Calculated properties

Within ωB97M-V/SMD//B3LYP-D4, transition state 2 of the aqueous-phase Ga(NH$_2$)$_2$(NH$_3$)-NHGa(NH$_2$)$_2$(NH$_3$) + H$_3$PO$_4$ reaction (Ga–N scission, cluster model of GaN) (3 further explicit waters, etchant at 1 mol/L, a path on which the metal first binds the new group; at this point: Ga-N breaks) is found to have a Wiberg bond index of the Ga–N bond to the leaving group of 0.09, an IAO partial charge of the central Ga of 1.26 e and an IAO partial charge of the leaving nitrogen atom of -1.00 e. Within ωB97M-V/SMD//B3LYP-D4, the fourth transition state in the aqueous oxidation of the Ga-N bond of GaCl2(H2O)-NH2 (a cluster model of GaN) by Br2 (3 further explicit waters, etchant at 1 mol/L, multistep oxidation; at this point: Ga-N breaks) (remark: the vibrations don't confirm a saddle) is found to have a Wiberg bond index of the Ga–N bond to the leaving group of 0.07, an IAO partial charge of the central Ga of 0.84 e and an IAO partial charge of the leaving nitrogen atom of -0.68 e. Within ωB97M-V/SMD//B3LYP-D4, the first transition state in the aqueous cleavage of the Ga-N bond of [Ga(OH)3-NH2]⁻ (a cluster model of GaN in an alkali) by F⁻ (3 further explicit waters, etchant at 1 mol/L, a path on which the metal first binds the new group; at this point: Ga-F forms) (remark: continuum solvation is poor at so high a charge) is found to have a Wiberg bond index of the Ga–N bond to the leaving group of 0.36 and a Ga-F Wiberg bond order (forming bond) of 0.22.